{"formula": "Cs₂Ag₃InTe₄", "sg": "No. 132", "xc": "r²SCAN+rVV10", "net magnetization [Bohr magnetons per atom]": 0.00}
{"formula": "double perovskite Ca₂LuTaO₆", "xc": "PBE", "net magnetization [Bohr magnetons per atom]": 0.00}